DFT results

- TiMoGe4 (space group Pmn21): r²SCAN reflectance at 589 nm 47.21 %, refractive index at 589 nm 4.483, extinction coefficient at 589 nm 1.976, refractive index at 193 nm 1.513, extinction coefficient at 193 nm 3.040
- Hf$_2$S (space group No. 194), Mo dopant on a Hf site, substituted fraction x = 1/16: WC density of states within about 0.4 eV of the Fermi level 0.574 states/eV per atom